- Li<sub>2</sub>SiTeSe<sub>2</sub> [Cmc2<sub>1</sub>]: HSE06+D3 calculated VBM–CBM gap 2.83 eV
- orthorhombic Ta<sub>2</sub>NiSe<sub>5</sub>: r²SCAN+rVV10 calculated VBM–CBM gap 0.00 eV
- NaC6 [P6/mmm]: DFT-r2SCAN calculated VBM–CBM gap 0.00 eV
- RhPtSb<sub>2</sub> [P-3m1]: OFR2 calculated VBM–CBM gap 0.00 eV